According to ωB97M-V//ωB97X-D3(BJ), gaseous CH3CHN(CH2CH3)2 (remark: not checked against measurements) has an adiabatic ionization energy of 4.88 eV.
At the r2SCAN-D4//ωB97X-D3(BJ) level, gaseous MoH(CO)2 (name: dicarbonylhydridomolybdenum) (remark: not checked against measurements; a ground state's spin is unsure) shows an adiabatic ionization energy of 7.65 eV, an EA (adiabatic) of 1.63 eV and a VDE of the anion of 2.71 eV.